First-principles data

compound	system	theory	remark	solution energy (against bulk Rh) [eV]	solution energy at the easiest hop's saddle (against bulk Rh) [eV]
an extra Rh atom in amorphous Ni50Zr50	relaxed from the largest voids, mean over sites	RPBE on r2SCAN geometries	not checked against measurements; a learned potential made the glass	-1.03	-0.24